{"compound": "CuSi2P3", "space_group": "Cc", "method": "DFT (r2SCAN)", "Cu RMS displacement per axis at 0 K [Å]": 0.045, "Si RMS displacement per axis at 0 K [Å]": 0.047, "P RMS displacement per axis at 0 K [Å]": 0.046}